Crystal  Space group  Case  Functional  Remark  Result
Ti2Nb2CN  Pm  -  rev-vdW-DF2  doubtful: it includes the strain energy of another functional's geometry  formation energy from the elements -1.0 eV/atom
Ge2SiN4  R3m  under biaxial strain of +4.5% in the (11-20) plane  DFT (PBEsol)  -  electron effective mass m* 0.44 mₑ
Al2PtRh  P4/mmm  constrained to the RhNiAl2 lattice  DFT (PBEsol)  -  average nearest-neighbor distance 2.518 Å; average nearest-neighbor distance at the 8-coordinate Pt site 2.556 Å
Al2GaAs3  Cm  -  GFN1-xTB (tight binding)  -  volume 22 Å³ per atom
Al3InZn2O8  R-3m  +3.6% [1-100]/[0001] shear strain  PBE+D3(BJ)  -  computed minimum direct band gap 2.934 eV
GaAs  -  -1.5% uniaxial strain parallel to [111]  PET-OMAD-S (machine-learned potential)  -  strain energy 1.884 meV atom⁻¹; σ_uniaxial (tensile > 0) -1.781 GPa
HgZn7Te8  Pm  -  RPBE  -  electron effective mass m* 0.06 mₑ
ZrHfCN  P-6m2  -  DFT (PBEsol)  -  D(E_F) 0.250 states/eV per atom